First-principles data

When tetragonal ordered Ga0.6In0.4Bi (I-4m2, no. 119) (+0.8% (100) biaxial strain) is calculated with PET-OMat-S (machine-learned potential) (remark: without LO-TO splitting), the top zone-centre optical mode is 168 cm-1. When wurtzite ZnS (P63mc) (+0.75% uniaxial strain along [1-100]) is calculated with SCAN0, the calculated E_g (direct) is 4.406 eV. Experiment gives unstrained ZnS (2H, P63mc) a band gap of 3.91 eV (2 K, gap at Gamma). We ran rev-vdW-DF2 on orthorhombic FeNbO4 (F222, no. 22) and found that its magnetization M is 0.00 μ_B/atom. We ran DFT-HSE06 on cubic K2YO6I (Fm-3m, no. 225) and found that its calculated E_g (direct) is 4.047 eV. When Mg2PtAg (Fm-3m) is calculated with DFT-PBEsol, the ΔE_f is -0.55 eV atom⁻¹. We ran DD-RSH-CAM+SOC on trigonal ordered Ga0.5Al0.5Te0.125Se0.875 (P3m1, no. 156) (+2% [11-20] uniaxial strain, lateral dimensions fixed) and found that its calculated E_g (direct) is 1.837 eV. When Ag4OSe (P4mm) is calculated with r2SCAN+D3(BJ) (remark: doubtful: it relaxed to a cell whose proportions differ from the given one's by over 8%), the mean atomic volume is 20.3 A^3/atom. When Fe7Co (R-3m) is calculated with SevenNet-l3i5 (machine-learned potential), the mean atomic volume is 11.5 A^3/atom. We ran DFT-r2SCAN on ScCu4In (F-43m) (+1.6% uniaxial strain along [001]) and found that its D_calc is 7.917 g/cm³, its ⟨d_NN⟩ is 2.610 Å, its shortest In–X distance (X in the first shell) is 2.897 Å, its maximum distance from In to its first-shell neighbors is 3.044 Å and its mean ε_trans is -0.473 %. We ran DFT-HSE06 on D022 TaAl3 (I4/mmm) (+2% biaxial strain in the (001) plane) and found that its average DOS within approximately ±0.2 eV of the Fermi level is 0.109 states/eV per atom, its strain energy is 13.02 meV atom⁻¹ and its direction-averaged in-plane stress σ_ip (positive for tension) is 6.365 GPa. When Al2B3N5 (R3m) (-1.5% biaxial strain in the (0001) plane) is calculated with PET-MAD-S 1.6 (machine-learned potential), the mean atomic volume is 7.5 A^3/atom. When TiGe (Cmcm) is calculated with MACE-MPA-0 (machine-learned potential), the mean atomic volume is 16.0 A^3/atom. We ran DFT-r2SCAN on tetragonal MgSc2Pd3 (P4/mmm, no. 123) (under uniaxial strain of +1.2% in the [110] direction) and found that its unit-cell parameter a is 3.291 Å, its unit-cell edge length c is 9.580 Å, its D_calc is 6.938 g/cm³, its ⟨d_NN⟩ is 2.801 Å, its shortest Mg–X distance (X in the first shell) is 2.790 Å and its maximum distance from Mg to its first-shell neighbors is 3.291 Å. When rhombohedral ordered Cd0.2Hg0.2Zn0.6Se (R3m, no. 160) is calculated with DFT-r2SCAN, the D_calc is 5.957 g/cm³, the ⟨d_NN⟩ is 2.493 Å, the unit-cell parameter a is 4.127 Å, the unit-cell edge length c is 51.24 Å and the average Se-site bond length (4 nearest neighbors) is 2.543 Å. We ran DFT-PBEsol on tetragonal NaCd2AlS4 (I-42m, no. 121) (cell parameters taken from NaMg2AlS4) and found that its total (electronic + ionic) dielectric constant is 8.1. When trigonal ordered PtS0.5SeTe0.5 (P3m1, no. 156) is calculated with rVV10 (remark: without LO-TO splitting), the top zone-centre optical mode is 274 cm-1. When trigonal Sr3S2Se (P-3m1, no. 164) is calculated with DFT-PBEsol, the ΔE_f is -2.16 eV atom⁻¹. When tetragonal MgZr2Rh (P4mm, no. 99) (pressure: 1.5 GPa) is calculated with LAK, the mean atomic volume is 20.2 A^3/atom. When orthorhombic W2Nb (Cmcm, no. 63) is calculated with HISS+SOC, the calculated band gap is 0.00 eV. We ran DFT-r2SCAN on trigonal Sn2Ge3C (P3m1, no. 156) (+1.2% (10-10) biaxial strain) and found that its average DOS within approximately ±0.2 eV of the Fermi level is 0.106 states/eV per atom, its strain energy is 3.012 meV atom⁻¹ and its direction-averaged in-plane stress σ_ip (positive for tension) is 1.776 GPa. We ran HSE06+D3(BJ) on orthorhombic ordered TiTaSe0.5S0.5 (Imma, no. 74) and found that its calculated band gap is 0.00 eV. We ran DFT-PBEsol on TiNbGe (I4/mmm) (on the lattice of TiVGe) (remark: without LO-TO splitting) and found that its top zone-centre optical mode is 362 cm-1. We ran DFT-r2SCAN on orthorhombic ordered In0.25Ga0.25Al0.5N (Amm2, no. 38) and found that its D_calc is 5.154 g/cm³, its ⟨d_NN⟩ is 1.928 Å, its unit-cell parameter a is 3.219 Å, its b lattice parameter is 6.457 Å, its unit-cell edge length c is 9.133 Å and its average N-site bond length (4 nearest neighbors) is 1.978 Å. When tetragonal CoNiZn2 (P4/mmm, no. 123) is calculated with DFT-HSE06, the average DOS within approximately ±0.2 eV of the Fermi level is 0.324 states/eV per atom, the mean magnitude of the group velocity on the Fermi surface is 5.733 10⁵ m/s, the G_VRH is 82.68 GPa, the VRH Young's modulus is 212.1 GPa, the elastic stiffness constant C11 is 295.3 GPa and the elastic stiffness constant C12 is 55.62 GPa.